Calculated properties

r²SCAN predicts that BaAu2AlGa in Pmm2 (1 + 1 superlattice) has a mean separation ⟨d⟩ between aluminum and its 4 closest neighbors of 2.646 angstrom.